According to r²SCAN+rVV10, P63/mmc Ti(0001) on Pn-3m Cu2O(111) (remark: this method failed a lab check: work of separation) has an ideal work of separation of 5.60 J/m^2. At the r²SCAN+rVV10 level, a Pt(111)/NbPd3(112) junction shows an ideal work of separation of 4.85 J/m^2, a shortest interatomic distance across the interface of 2.63 Å and a ΔΦ (Pt relative to NbPd3) of 0.917 eV.